Relaxed structures from a DFT study of HfCp2Cl2 adsorbed on Si0.5Ge0.5(100)-(2×1), with one H on each dimer atom

They can include metastable forms and reference structures, such as a clean host or a free molecule. Learned potentials proposed many of the starting structures, and made any amorphous part.

A slab (C10Cl2Ge28H34HfSi28), relaxed in r2SCAN+rVV10 with the first 32 atoms held:
103
Lattice="11.0667 0 0 0 11.0667 0 0 0 32" pbc="T T F"
H 3.598 0.842 5.015
H 9.121 0.841 5.006
H 4.704 1.916 5.021
H 10.257 1.954 5.036
H 0.807 3.582 5.037
H 6.372 3.599 5.017
H 1.93 4.685 5.029
H 7.483 4.721 5.046
H 9.133 6.326 5.044
H 3.584 6.371 5
H 4.724 7.489 5.036
H 10.237 7.505 5.044
H 0.831 9.102 5.049
H 6.342 9.119 5.042
H 1.928 10.234 5.017
H 7.467 10.225 5.018
Ge 2.767 0 5.959
Ge 8.3 0 5.959
Si 0 2.767 5.959
Ge 5.533 2.767 5.959
Ge 2.767 5.533 5.959
Si 8.3 5.533 5.959
Si 0 8.3 5.959
Si 5.533 8.3 5.959
Si 1.383 1.383 7.343
Ge 6.917 1.383 7.343
Si 4.15 4.15 7.343
Ge 9.683 4.15 7.343
Si 1.383 6.917 7.343
Si 6.917 6.917 7.343
Ge 4.15 9.683 7.343
Ge 9.683 9.683 7.343
Si 2.724 2.809 8.675
Si 0.053 5.513 8.702
Ge 5.531 5.533 8.721
Ge 2.752 8.276 8.742
Si 8.259 8.303 8.688
Si 5.549 11.049 8.713
Ge 11.064 0.044 8.761
Ge 8.331 2.741 8.787
Ge 4.119 1.387 9.984
Ge 9.67 6.902 9.983
Si 1.371 4.132 10.138
Si 6.929 4.162 10.06
Si 1.394 9.698 10.057
Si 9.715 1.4 10.228
Ge 4.156 6.914 10.224
Ge 6.905 9.668 10.166
Si 8.282 5.545 11.345
Si 2.77 11.056 11.348
Ge 5.529 2.78 11.372
Ge 11.056 8.319 11.37
Si 0.038 2.767 11.576
Ge 2.726 5.492 11.634
Si 5.533 8.306 11.631
Ge 8.34 11.06 11.633
Si 1.459 1.286 12.81
Ge 9.632 4.242 12.841
Si 6.99 6.842 12.823
Si 4.081 9.774 12.828
Ge 6.828 1.436 12.931
Si 9.778 9.61 12.909
Ge 4.223 4.077 12.97
Ge 1.284 6.986 12.952
Si 4.999 0.445 14.107
Ge 3.258 2.158 14.141
Ge 7.779 3.327 14.148
Si 6.079 5.086 14.099
Si 10.501 6.058 14.134
Ge 8.782 7.791 14.113
Ge 2.268 8.887 14.122
Si 0.509 10.595 14.062
H 5.345 0.03 15.5
H 5.787 5.532 15.488
H 10.785 5.647 15.539
H 8.347 8.154 15.542
H 0.168 11.013 15.457
H 2.811 2.454 15.582
H 8.187 2.995 15.598
H 2.695 8.587 15.564
Cl 2.705 5.488 16.025
H 4.841 3.501 16.625
H 1.732 8.462 17.648
C 4.803 3.803 17.66
Cl 5.103 7.663 17.652
H 0.418 6.134 17.782
H 6.585 5.104 17.862
Hf 3.548 5.931 18.224
C 5.72 4.643 18.311
H 2.919 2.846 18.367
C 1.801 7.742 18.448
C 1.11 6.511 18.519
C 3.776 3.468 18.579
C 5.27 4.837 19.644
C 2.633 7.841 19.587
C 1.537 5.833 19.679
C 4.087 4.08 19.814
H 3.307 8.654 19.804
H 1.194 4.864 20.007
C 2.484 6.663 20.345
H 5.755 5.443 20.394
H 3.51 4.004 20.721
H 2.989 6.436 21.271

A slab (C10Cl2Ge28H34HfSi28), relaxed in r2SCAN+rVV10 with the first 32 atoms held:
103
Lattice="11.0667 0 0 0 11.0667 0 0 0 32" pbc="T T F"
H 3.598 0.842 5.015
H 9.121 0.841 5.006
H 4.704 1.916 5.021
H 10.257 1.954 5.036
H 0.807 3.582 5.037
H 6.372 3.599 5.017
H 1.93 4.685 5.029
H 7.483 4.721 5.046
H 9.133 6.326 5.044
H 3.584 6.371 5
H 4.724 7.489 5.036
H 10.237 7.505 5.044
H 0.831 9.102 5.049
H 6.342 9.119 5.042
H 1.928 10.234 5.017
H 7.467 10.225 5.018
Ge 2.767 0 5.959
Ge 8.3 0 5.959
Si 0 2.767 5.959
Ge 5.533 2.767 5.959
Ge 2.767 5.533 5.959
Si 8.3 5.533 5.959
Si 0 8.3 5.959
Si 5.533 8.3 5.959
Si 1.383 1.383 7.343
Ge 6.917 1.383 7.343
Si 4.15 4.15 7.343
Ge 9.683 4.15 7.343
Si 1.383 6.917 7.343
Si 6.917 6.917 7.343
Ge 4.15 9.683 7.343
Ge 9.683 9.683 7.343
Si 2.725 2.808 8.675
Si 0.053 5.512 8.703
Ge 5.531 5.533 8.721
Ge 2.753 8.276 8.742
Si 8.259 8.303 8.688
Si 5.55 11.048 8.714
Ge 11.065 0.044 8.761
Ge 8.331 2.741 8.787
Ge 4.12 1.387 9.985
Ge 9.67 6.902 9.984
Si 1.372 4.132 10.139
Si 6.929 4.161 10.06
Si 1.394 9.697 10.056
Si 9.715 1.399 10.228
Ge 4.157 6.914 10.224
Ge 6.906 9.667 10.167
Si 8.281 5.544 11.345
Si 2.77 11.055 11.347
Ge 5.529 2.78 11.373
Ge 11.057 8.319 11.37
Si 0.039 2.767 11.576
Ge 2.727 5.491 11.634
Si 5.534 8.305 11.632
Ge 8.341 11.06 11.633
Si 1.46 1.286 12.811
Ge 9.633 4.241 12.841
Si 6.99 6.841 12.825
Si 4.081 9.773 12.827
Ge 6.829 1.435 12.93
Si 9.779 9.61 12.909
Ge 4.225 4.077 12.972
Ge 1.284 6.986 12.951
Si 4.999 0.444 14.106
Ge 3.26 2.159 14.142
Ge 7.781 3.325 14.148
Si 6.081 5.085 14.102
Si 10.501 6.057 14.133
Ge 8.783 7.79 14.113
Ge 2.268 8.886 14.121
Si 0.51 10.596 14.063
H 5.346 0.028 15.498
H 5.793 5.526 15.494
H 10.785 5.643 15.537
H 8.349 8.154 15.542
H 0.169 11.013 15.458
H 2.813 2.454 15.582
H 8.188 2.991 15.596
H 2.694 8.582 15.563
Cl 2.7 5.495 16.03
H 4.912 3.538 16.644
H 0.48 6.5 17.636
C 4.8 3.804 17.683
Cl 5.168 7.606 17.655
H 2.026 8.681 17.75
H 6.581 5.063 18.069
H 2.851 2.859 18.209
Hf 3.543 5.939 18.228
C 5.677 4.603 18.433
C 1.161 6.751 18.434
C 3.701 3.454 18.509
C 1.973 7.902 18.494
C 1.451 5.947 19.559
C 5.126 4.762 19.732
C 2.745 7.832 19.68
C 3.921 4.02 19.782
H 0.998 4.995 19.792
H 3.482 8.553 19.994
C 2.426 6.629 20.34
H 5.562 5.331 20.539
H 3.271 3.921 20.637
H 2.848 6.289 21.272
